First-principles data

Formula, Case, Theory, Remark, Result
an isolated pair of neutral H and Lu atoms, "lowest electronic state found, relative to the separate atoms", scalar-relativistic Hartree-Fock, not checked against measurements, interaction energy (0.7 Å apart) 42.07 eV; interaction energy (0.8 Å apart) 25.90 eV; interaction energy (0.9 Å apart) 16.30 eV; interaction energy (1 Å apart) 10.20 eV; interaction energy (1.1 Å apart) 6.107 eV; interaction energy (1.2 Å apart) 3.251 eV
an isolated pair of neutral B and Ir atoms, "lowest electronic state found, relative to the separate atoms", scalar-relativistic Hartree-Fock, "not checked against measurements; lacks spin-orbit coupling, which matters here", interaction energy (1.3 Å apart) 5.452 eV; interaction energy (1.4 Å apart) 1.741 eV; interaction energy (1.5 Å apart) -0.418 eV
an isolated pair of neutral Cr and Cs atoms, "lowest electronic state found, relative to the separate atoms", scalar-relativistic PBE0, not checked against measurements, interaction energy (0.3 Å apart) 8233.8 eV; interaction energy (0.35 Å apart) 5569.4 eV; interaction energy (0.4 Å apart) 3925.6 eV; interaction energy (0.45 Å apart) 2831.2 eV; interaction energy (0.5 Å apart) 2045.0 eV; interaction energy (0.6 Å apart) 1106.7 eV
pair of neutral C and Fe atoms in vacuum, "lowest potential curve found, separated-atom asymptote set to zero", scalar-relativistic ωB97M-V, not checked against measurements, interaction energy (1.4 Å apart) -2.441 eV
an isolated pair of neutral Cu and Pb atoms, "lowest electronic state found, relative to the separate atoms", scalar-relativistic r2SCAN, not checked against measurements, interaction energy (0.35 Å apart) 8325.5 eV; interaction energy (0.4 Å apart) 5711.6 eV; interaction energy (0.45 Å apart) 4043.6 eV; interaction energy (0.5 Å apart) 2906.9 eV; interaction energy (0.6 Å apart) 1533.4 eV; interaction energy (0.7 Å apart) 856.8 eV
pair of neutral O and K atoms in vacuum, "lowest potential curve found, separated-atom asymptote set to zero", scalar-relativistic MP2, not checked against measurements, interaction energy (0.8 Å apart) 74.90 eV; interaction energy (0.9 Å apart) 43.14 eV; interaction energy (1 Å apart) 25.17 eV; interaction energy (1.1 Å apart) 15.20 eV; interaction energy (1.2 Å apart) 9.369 eV; interaction energy (1.3 Å apart) 5.709 eV
pair of neutral Hf and Pt atoms in vacuum, "lowest potential curve found, separated-atom asymptote set to zero", scalar-relativistic Hartree-Fock, "not checked against measurements; lacks spin-orbit coupling, which matters here", interaction energy (1.1 Å apart) 173.4 eV; interaction energy (1.2 Å apart) 106.8 eV; interaction energy (1.3 Å apart) 66.00 eV; interaction energy (1.4 Å apart) 40.61 eV; interaction energy (1.5 Å apart) 24.78 eV; interaction energy (1.6 Å apart) 14.69 eV
an isolated pair of neutral Si and S atoms, "lowest electronic state found, relative to the separate atoms", scalar-relativistic Hartree-Fock, not checked against measurements, interaction energy (0.9 Å apart) 93.10 eV; interaction energy (1 Å apart) 63.21 eV; interaction energy (1.1 Å apart) 41.58 eV; interaction energy (1.2 Å apart) 25.66 eV; interaction energy (1.3 Å apart) 14.40 eV; interaction energy (1.4 Å apart) 6.801 eV